Computed values

Task: estimate the r²SCAN+D3(BJ) result for orthorhombic C6H6N2O2 in Pna21.
Answer: hole mass (harmonic mean over directions) 5.364 m_e

Task: estimate the HLE17 result for rhombohedral MgGa2SiO6 in R3.
Answer: theoretical band gap 4.37 eV

Task: estimate the DFT-r2SCAN result for orthorhombic SrZrO3 in Pnma (+1% biaxial strain in the (100) plane).
Answer: mean electron mass 0.68 m_e

Q: What does MACE-MPA-0 (machine-learned potential) give for hexagonal VAu2 in P6/mmm (remark: not the ground state)?
A: The lowest optical phonon at the zone centre (negative if imaginary) is -34.69 cm⁻¹.